Simulation summary

Q: What does PBEsol give for monoclinic ScNbO4 (#15)?
A: The relative energy E_rel (reference: P-4m2 structure) is -89.33 meV/atom.